Computed values

With r²SCAN, we obtain for a (10-11) slab of rhombohedral BiScS2 [R-3m, No. 166] (terminated by half a layer of Bi over S) a work function of 5.04 eV. With r²SCAN, we obtain for a (101) slab of tetragonal YFe2B2 [I4/mmm, No. 139] (terminated by half a layer of Y over Fe) a tensile surface stress averaged over directions of 0.0 N/m. Calculations on a neutral Cu vacancy in Pt7Cu [Fm-3m] (Cu-rich) with r²SCAN yield a formation energy of 0.94 eV. Calculations on the (101) surface of Mg2NiO3 [Immm] (ending in MgO over NiO, from the bulk band edges) with r2SCAN+U yield an electron affinity of 0.97 eV. Calculations on substitutional Li on the Cd site in trigonal MgCd7O8 [P3m1, No. 156] (1b site (1/3, 2/3, 0.49), under the growth conditions most favorable for the defect) with r2SCAN with HSE06 band edges yield a formation energy with Fermi level at valence band top (charge +1) of 1.49 eV, a formation energy with Fermi level at valence band top (charge 0) of 1.60 eV and a formation energy with Fermi level at valence band top (charge -1) of 2.04 eV. Calculations on a neutral Ga vacancy in orthorhombic LaGaO3 [Pnma] (Ga-rich) with r²SCAN yield a formation energy of 9.08 eV. Calculations on substitutional Ta on the Al site in wurtzite AlN [P63mc, No. 186] with r2SCAN with HSE06 band edges yield a zero phonon line (hole capture at charge +1) of 3.46 eV, a relaxation energy (hole capture at charge +1) of 0.82 eV, a mean phonon energy (hole capture at charge +1) of 86 meV, a lower bound on the Huang Rhys factor (hole capture at charge +1) of 9.5, a classical barrier to nonradiative capture (hole capture at charge +1) of 2.14 eV and an emission peak if radiative (hole capture at charge +1) of 2.64 eV. With r2SCAN with HSE06 band edges, we obtain for substitutional Nd on the Sc site in monoclinic ScAl3N4 [Cm, No. 8] (under the most favorable growth conditions for the defect) (remark: further charges may be stable) a formation energy with Fermi level in mid gap of 1.65 eV.